Computed values

According to DFT (r2SCAN), NiZnMgO$_3$ (No. 156) (remark: the magnetic order is undecided) has a total magnetic moment per atom of 0.00 μB/atom.